Calculated properties

At the r²SCAN0 level, a neutral O interstitial in MgZn2S3 (Cmc21) (48-atom cell) shows a computed maximum bandgap in the neighbourhood of the Fermi energy of 4.882 eV and a computed gap between the highest occupied and lowest unoccupied levels of 4.882 eV.